First-principles data

Task: estimate the r2SCAN+rVV10 result for W on Bi's site in rhombohedral Bi2Te3 [R-3m].
Answer: W–Te nearest-neighbour bond length for charge +3 2.62 Å, distance of the W atom from the lattice site, charge +3 0.05 Å, W–Te nearest-neighbour bond length for charge +2 2.72 Å, distance of the W atom from the lattice site, charge +2 0.13 Å, W–Te nearest-neighbour bond length for charge +1 2.75 Å and distance of the W atom from the lattice site, charge +1 0.19 Å